First-principles data

Crystal & Space group & System & Functional & Volume [Å³/atom] \\
\hline
TiCr3Al2 & P4/mmm & - & PET-OMat-S (machine-learned potential) & 14 \\
Sc2CF2 & R-3m & +2.25% biaxial strain parallel to (0001) & vdW-DF2 & 14 \\